| Crystal | Symmetry | Case | Theory | Remark | Result | experiment |
|---|---|---|---|---|---|---|
| Ge₅Pb₂SiSn₂ | C2 | - | MACE-MPA-0 (machine-learned potential) | - | atomic volume 28 Å^3/atom | - |
| AlGaNP | Pm | oxygen dopant on a nitrogen site (next to 3 Al and 1 Ga), 1 out of 8 | PBEsol | - | substitution energy E_sub -2.3 eV | - |
| ordered InSe₀.₅S₀.₅ | R3m | two-dimensional crystal, 3 layers thick | HSE06@PBE | doubtful | E_vac − E_VBM 5.8 eV | - |
| rutile hafnium(IV) oxide | P4₂/mnm | (001) facet, t_film = 9.6 Å | PBEsol | - | E_surf 1.9 J/m² | - |
| Ga₂Nb₃ | P4/mbm | neutral niobium vacancy (4-fold site), periodic cell with 30 atoms | r2SCAN | - | average outward breathing displacement of the defect's nearest neighbours -0.113 Å; largest atomic shift in the host crystal 0.118 Å | - |
| Bi₂KLiO₆ | R3 | - | PBEsol | - | computed widest band gap in the vicinity of the Fermi level 0.316 eV; computed energy gap between occupied and unoccupied states 0.316 eV | - |
| Ga₃Sn | Cm | (010) facet, t_film = 5.2 Å | PBE | - | vacuum work function 4.3 eV | - |
| As₂CdFeNa₂ | P4̄m2 | (001) facet, t_film = 21.6 Å | PBEsol | - | E_surf 0.2 J/m² | - |
| ordered NiGe₀.₅Si₀.₅ | Pmc2₁ | (010) facet, t_film = 5.6 Å | optB86b-vdW | - | N(E) within ~0.2 eV of E_F 0.613 states/eV per atom | - |
| Al₆As₄PSb | Cm | germanium dopant on an aluminum site (site 5 of 6), 1 out of 12 | r2SCAN+D3(BJ) | - | computed widest band gap in the vicinity of the Fermi level 0.278 eV; computed energy gap between occupied and unoccupied states 0.000 eV | - |
| cubic scandium(III) nitride | - | - | HSE06 | - | computed energy band gap 0.9 eV | band gap = 0.9 eV |
| MgO (magnesium monoxide) | - | - | r2SCAN | - | E_form -3.0 eV/atom | formation enthalpy = -146 kcal/mol (rock salt) |
| C₅Pb₂Si₃ | C2 | (100) facet, t_film = 7.5 Å | PBE | - | E_surf 1.2 J/m² | - |
| CrGeTe₂ | - | (101̄0)-oriented slab, ~11 Å thick, indexed on the ordered crystal's axes, outermost Te replaced by S | PBEsol | - | vacuum work function 4.7 eV | - |
| AuNaTe | P6₃/mmc | antimony dopant on a tellurium site, 1 out of 8 | PBEsol | doubtful | substitution energy E_sub 0.7 eV | - |
| InGaS2 | P-3m1 | sheet, 2 layers | CHGNet 0.3.0+D3(BJ) (machine-learned potential) | - | cleavage energy 0.4 J/m² | - |
| B3 aluminum monophosphide | - | - | revPBE+D3(BJ) | doubtful: it includes the strain energy of another functional's geometry | E_form -0.5 eV/atom | formation enthalpy = -166.5 kJ/mol (single crystal, 298 K) |
| CoFe₂MnNi₂ | P2/m | (001) facet, t_film = 6.1 Å | WC | doubtful: it includes the strain energy of another functional's geometry | E_surf 2.4 J/m² | - |
| AlMg | R3̄m | - | PET-MAD-S 1.6 (machine-learned potential) | - | bulk elastic modulus 54 GPa | - |
| ordered In₀.₅Ga₀.₅Se | R3m | two-dimensional crystal, 1L | LDA | doubtful: it includes the strain energy of another functional's geometry | E_form -0.4 eV/atom | - |
| rock-salt aluminium nitride | - | - | GW (G₀W₀@PBE) | - | computed energy band gap 6.3 eV | AlN (phase not stated): band gap = 6.28 eV (5 K, direct, optical absorption) |
| InTe (indium(II) telluride) | P6₃/mmc | two-dimensional crystal, 1L | HSE06@PBE | - | CBM depth below vacuum 3.6 eV | - |
| Al₂Ge₂La | P3̄m1 | (112̄0) facet, t_film = 6.5 Å | LDA | doubtful: it includes the strain energy of another functional's geometry | E_surf 1.0 J/m² | - |
| Na2Ge2Se5 | Cmcm | As substituting for Se (site 2 of 5), 1 in 20 | PET-MAD-S 1.6 (machine-learned potential) | - | substitution energy E_sub 2.2 eV | - |
| ordered Ta₀.₅Nb₀.₅Al₃ | C2/m | neutral aluminum vacancy (next to 8 Al, 2 Nb and 2 Ta), periodic cell with 24 atoms | PBEsol | - | average outward breathing displacement of the defect's nearest neighbours -0.027 Å; largest atomic shift in the host crystal 0.067 Å | - |
| CdHg₂S₈Zn₅ | Pm | - | LDA | - | D_calc 5.498 g/cm³; mean nearest-neighbour distance 2.334 Å; a 6.767 Å; lattice parameter b 3.853 Å; lattice constant c 12.70 Å; β angle of the conventional unit cell 90.10 ° | - |
| Mg3Zn2O5 | R-3m | - | PBE | - | computed widest band gap in the vicinity of the Fermi level 2.488 eV; computed energy gap between occupied and unoccupied states 2.488 eV | - |
| AlLiSi₂Y | Imm2 | (100) facet, t_film = 4.0 Å | PET-OMat-S (machine-learned potential) | - | E_surf 0.9 J/m² | - |
| FeNi | P4mm | (110) facet, t_film = 7.1 Å | RPBE | - | N(E) within ~0.2 eV of E_F 1.070 states/eV per atom; spin polarization near E_F -61.88 %; largest atomic spin magnetic moment 3.097 μB | - |
| ZrO₂ (zirconium(IV) oxide) | P4₂/nmc | chlorine dopant on an oxygen site, 1 out of 16 | PBE | doubtful: it includes the strain energy of another functional's geometry | substitution energy E_sub 6.0 eV | - |
| Al₂GaN₃ | P3m1 | silicon dopant on an aluminum site (site 2 of 2), 1 out of 8 | PBEsol | doubtful | total magnetic moment per cell 0.165 μB; largest atomic spin magnetic moment 0.004 μB | - |
| ZrGeO4 | I-4m2 | (100) surface, 5.7 Å film | rigid-ion Morse (force field) | - | E_surf 1.8 J/m² | - |